{"formula": "ThGe(100) (Fm-3m)/Ho(0001) (P63/mmc)", "xc": "r2SCAN+rVV10", "work of separation (WoS) [J/m^2]": 2.38, "d_min (film–substrate) [Å]": 2.98, "V_CPD [eV]": 0.513}